Simulation summary

At the DFT (PBEsol) level, AlInO6W [No. 163] (+3% (0001) biaxial strain) shows a static ε$_{r}$ of 27.
According to r2SCAN meta-GGA, ZnIn$_{2}$SnO$_{6}$ [R3] (+1.2% strain applied along the [0001] axis) has a static ε$_{r}$ of 14.